First-principles data

trigonal BaLa<sub>4</sub>Ti<sub>4</sub>O<sub>15</sub> (space group P3c1)
functional: a calculation of effective masses (r2SCAN on HSE06's structure, without spin-orbit coupling)
remark: or more
effective electron mass m<sub>n</sub>* in the direction of largest mass: 50 m0

orthorhombic ScIn<sub>2</sub>Cl<sub>5</sub> (space group Pnma)
functional: r2SCAN+rVV10
remark: or more
effective electron mass m<sub>n</sub>* in the direction of largest mass: 50 m0